First-principles data

Crystal & Space group & System & Method & Result \\
\hline
Ba2Pd4BiAs3 & I4mm & Cu substituting for Pd, 25% Cu & WC & density of states within about 0.4 eV of the Fermi energy 0.374 states/eV per atom \\
NbSSe & - & 2D sheet & GFN1-xTB (tight binding) & density of states within about 0.4 eV of the Fermi energy 0.983 states/eV per atom \\
ordered Pt3Si1.5Ge0.5 & C2/m & - & PBEsol & density of states within about 0.4 eV of the Fermi energy 0.344 states/eV per atom; Pt3Ge2–Pt3Si2 mixing energy (Cmcm endmembers as reference) -3.718 meV per atom \\
InLiO & P4/mmm & Hg substituting for In, 1 in 8 & PBEsol & density of states within about 0.4 eV of the Fermi energy 0.185 states/eV per atom \\